| Formula | Symmetry | Theory | Real part of the relative permittivity at 633 nm | Imaginary permittivity ε″ at 633 nm |
|---|---|---|---|---|
| rhombohedral GaCo2Ca | No. 166 | r2SCAN meta-GGA | -2.4 | 12 |